Within HISS+SOC, the (010) surface of Mg2ZrO4 in C2/m (5.0 Å film) is found to have an ionization energy of 5.23 eV.
Within r²SCAN, a K2CdSbH(100) slab in P21/m (d_slab = 21.2 Å) is found to have an ionization energy of 2.04 eV.
Within HISS, a (11-20) film of FrCrSe2 (thickness: approx. 8 Å, indexing: ordered cell) is found to have an ionization energy of 4.02 eV.
Within r²SCAN, the (100) surface of BaAgBi in P4/nmm (7.5 Å film) is found to have an ionization energy of 3.47 eV.